Sc3Hf4Zr4 (space group P-1), neutral Hf vacancy (VHf) (next to 6 Hf, 1 Sc and 5 Zr), 44-atom cell, from the pure elements by SG4 (remark: doubtful: it includes the strain energy of another functional's geometry) => formation energy 2.4 eV